amorphous indium gallium zinc oxide with an atomic ratio of In:Ga:Zn = 3:1:2, Zn atom (bonded to 4 O; 3.16 Å from the defect) at interstitial H (charge +1; as a hydroxyl; nearest metals In at 2.6 Å, In at 2.6 Å, In at 2.7 Å, Ga at 2.8 Å and Ga at 2.9 Å) by r2SCAN (remark: such values missed their lab check; a learned potential made the glass) -> ⁶⁷Zn quadrupolar coupling constant C_Q 27.0 MHz, electric field gradient asymmetry parameter 0.65
amorphous In-Zn oxide (In:Zn = 1:5), Zn atom (bonded to 4 O; 3.90 Å from the defect) (the lower in coupling of 2 such) at interstitial H (charge -1; as H on metal; nearest metals Zn at 1.6 Å, Zn at 1.7 Å, Zn at 2.4 Å, Zn at 2.6 Å and Zn at 3.1 Å) by HSE06 on r²SCAN geometries (remark: such values missed their lab check; a learned potential made the glass; usually not the lowest form at this charge; the sign means little, as η is near 1) -> ⁶⁷Zn quadrupolar coupling constant C_Q -17.8 MHz
amorphous indium gallium zinc oxide with an atomic ratio of In:Ga:Zn = 1:3:6, Zn atom (bonded to 4 O; 2.73 Å from the defect) at interstitial H (charge +1; as a hydroxyl; nearest metals Ga at 2.4 Å, In at 2.6 Å, In at 2.6 Å, Zn at 2.7 Å and Zn at 2.9 Å) by r2SCAN (remark: such values missed their lab check; a learned potential made the glass) -> ⁶⁷Zn quadrupolar coupling constant C_Q -19.0 MHz, electric field gradient asymmetry parameter 0.80
amorphous InGaZnO4 of low density (5.24 g/cm³), Zn atom (bonded to 4 O at 1.93 to 1.98 Å), defect-free, quenched sample 8 by LAK on r²SCAN geometries (remark: such values missed their lab check; a learned potential made the glass) -> ⁶⁷Zn quadrupolar coupling constant C_Q 22.5 MHz
amorphous indium gallium zinc oxide with an atomic ratio of In:Ga:Zn = 1:1:2, Zn atom (bonded to 4 O; 3.64 Å from the defect) at interstitial H (charge +1; as a hydroxyl; nearest metals Zn at 2.3 Å, In at 2.6 Å, In at 2.8 Å, Ga at 2.8 Å and Zn at 3.3 Å) by LAK on r²SCAN geometries (remark: such values missed their lab check; a learned potential made the glass; the sign means little, as η is near 1) -> ⁶⁷Zn quadrupolar coupling constant C_Q -22.9 MHz
amorphous indium gallium zinc oxide with an atomic ratio of In:Ga:Zn = 4:2:3, Zn atom (bonded to 4 O; 3.39 Å from the defect) at an O vacancy holding one H (charge -1; as H on metal; the missing O was bonded to 1 In, 1 Ga and 2 Zn; nearest metals Zn at 1.6 Å, In at 2.0 Å, In at 2.2 Å, Zn at 2.3 Å and Ga at 3.0 Å) by r2SCAN (remark: such values missed their lab check; a learned potential made the glass; it may ionize in a larger cell; metals trap two of the electrons, and in HSE06 such forms are almost never as stable as charge +1; the sign means little, as η is near 1) -> ⁶⁷Zn quadrupolar coupling constant C_Q -15.0 MHz, electric field gradient asymmetry parameter 0.99
amorphous indium gallium zinc oxide with an atomic ratio of In:Ga:Zn = 2:1:1, Zn atom (with a share of the trapped electrons; neighbours O at 1.92, 2.00 and 2.18 Å; nearest metal Ga at 2.34 Å; 4.05 Å from the defect) at interstitial H (charge -1; as a hydroxyl; nearest metals Ga at 2.4 Å, In at 2.7 Å, In at 2.7 Å, In at 2.8 Å and In at 2.8 Å) by r2SCAN (remark: such values missed their lab check; a learned potential made the glass; metals trap two of the electrons, and in HSE06 such forms are almost never as stable as charge +1; the sign means little, as η is near 1) -> ⁶⁷Zn quadrupolar coupling constant C_Q -25.5 MHz, electric field gradient asymmetry parameter 0.97
amorphous indium gallium zinc oxide with an atomic ratio of In:Ga:Zn = 5:1:6, Zn atom (bonded to 4 O; 3.80 Å from the defect) at interstitial H (charge -1; as H on metal; nearest metals Zn at 1.6 Å, In at 2.0 Å, Zn at 3.0 Å, Ga at 3.1 Å and Zn at 3.2 Å) by HSE06 on r²SCAN geometries (remark: such values missed their lab check; a learned potential made the glass; usually not the lowest form at this charge) -> ⁶⁷Zn quadrupolar coupling constant C_Q -13.1 MHz
amorphous Ga-Zn oxide (Ga:Zn = 1:2), Zn atom (bonded to 4 O; 3.01 Å from the defect) at interstitial H (charge -1; as a hydroxyl; nearest metals Ga at 2.4 Å, Zn at 2.5 Å, Zn at 2.5 Å, Zn at 2.6 Å and Zn at 3.0 Å) by LAK on r²SCAN geometries (remark: such values missed their lab check; a learned potential made the glass; it may ionize in a larger cell; metals trap two of the electrons, and in HSE06 such forms are almost never as stable as charge +1) -> ⁶⁷Zn quadrupolar coupling constant C_Q -9.0 MHz
amorphous Ga-Zn oxide (Ga:Zn = 1:5), Zn atom (with a share of the trapped electrons; neighbours O at 2.02, 2.06 and 2.17 Å; nearest metal Zn at 2.51 Å; 3.29 Å from the defect) at an O vacancy holding one H (charge -1; as H on metal; the missing O was bonded to 4 Zn; nearest metals Zn at 1.8 Å, Zn at 1.8 Å, Zn at 2.2 Å, Zn at 2.7 Å and Zn at 3.3 Å) by LAK on r²SCAN geometries (remark: such values missed their lab check; a learned potential made the glass; metals trap two of the electrons, and in HSE06 such forms are almost never as stable as charge +1; the sign means little, as η is near 1) -> ⁶⁷Zn quadrupolar coupling constant C_Q 19.6 MHz, electric field gradient asymmetry parameter 0.88
amorphous indium gallium zinc oxide with an atomic ratio of In:Ga:Zn = 1:1:4, Zn atom (bonded to 4 O; 3.59 Å from the defect) at an O vacancy holding two H (charge 0; as two H on metals; the missing O was bonded to 4 Zn; nearest metals Zn at 1.9 Å, Zn at 2.0 Å, Zn at 2.1 Å, Zn at 2.1 Å and Zn at 3.7 Å) by HSE06 on r²SCAN geometries (remark: such values missed their lab check; a learned potential made the glass; includes a lasting rearrangement of the glass) -> ⁶⁷Zn quadrupolar coupling constant C_Q 16.5 MHz
amorphous InZnO_x (In/Zn = 1/2), Zn atom (neighbours O at 1.92, 1.98 and 2.02 Å; H at 1.60 Å; nearest metal In at 2.85 Å; 1.6 Å from the defect) at interstitial H (charge -1; as H on metal; nearest metals Zn at 1.6 Å, In at 2.3 Å, In at 2.5 Å, Zn at 2.8 Å and In at 3.1 Å) by HSE06 on r²SCAN geometries (remark: such values missed their lab check; a learned potential made the glass; the structure isn't a minimum in HSE06; usually not the lowest form at this charge; includes a lasting rearrangement of the glass) -> ⁶⁷Zn quadrupolar coupling constant C_Q -18.5 MHz, electric field gradient asymmetry parameter 0.46
amorphous GaZnO_x (Ga/Zn = 2/1), Zn atom (bonded to 4 O; 2.70 Å from the defect) at an O vacancy holding two H (charge 0; as two H on metals; the missing O was bonded to 3 Ga; nearest metals Ga at 1.6 Å, Ga at 2.2 Å, Ga at 3.1 Å, Zn at 3.2 Å and Ga at 3.3 Å) by LAK on r²SCAN geometries (remark: such values missed their lab check; a learned potential made the glass) -> ⁶⁷Zn quadrupolar coupling constant C_Q 17.3 MHz
amorphous In-Ga-Zn oxide (In:Ga:Zn = 3:1:1), Zn atom (bonded to 4 O at 1.95 to 2.04 Å), defect-free, quenched sample 4 by LAK on r²SCAN geometries (remark: such values missed their lab check; a learned potential made the glass) -> ⁶⁷Zn quadrupolar coupling constant C_Q -14.5 MHz
amorphous indium gallium zinc oxide with an atomic ratio of In:Ga:Zn = 1:2:1, Zn atom (bonded to 5 O; 3.79 Å from the defect) at an O vacancy holding one H (charge -1; as H on metal; the missing O was bonded to 3 In and 1 Ga; nearest metals Ga at 2.3 Å, In at 2.3 Å, In at 2.4 Å, In at 2.5 Å and Zn at 3.1 Å) by LAK on r²SCAN geometries (remark: such values missed their lab check; a learned potential made the glass; it may ionize in a larger cell; metals trap two of the electrons, and in HSE06 such forms are almost never as stable as charge +1; includes a lasting rearrangement of the glass) -> ⁶⁷Zn quadrupolar coupling constant C_Q 22.2 MHz
amorphous indium gallium zinc oxide with an atomic ratio of In:Ga:Zn = 2:1:2, Zn atom (bonded to 5 O; 3.02 Å from the defect) at interstitial H (charge -1; as a hydroxyl; nearest metals Zn at 2.4 Å, Ga at 2.5 Å, Ga at 2.6 Å, In at 2.8 Å and Ga at 2.8 Å) by HSE06 on r²SCAN geometries (remark: such values missed their lab check; a learned potential made the glass; the structure isn't a minimum in HSE06; it may ionize in a larger cell; metals trap two of the electrons, and in HSE06 such forms are almost never as stable as charge +1; includes a lasting rearrangement of the glass) -> ⁶⁷Zn quadrupolar coupling constant C_Q -18.1 MHz